- CaMg2Sb2 [P-3m1]: r²SCANh computed minimum vertical gap between the valence and conduction bands 2.44 eV, computed E_g (with SOC) 1.42 eV, mass density 3.89 g cm⁻³, energy relative to competing phases -99 meV per atom [expt.: density = 3.95 g/cm³ (Al2CaSi2 type, direct density measurement)]
- BaFe2Se4 [I4/m], transition: Néel: r²SCAN linear response, Monte Carlo AFM transition temperature T_N from linear-response J_ij 403 K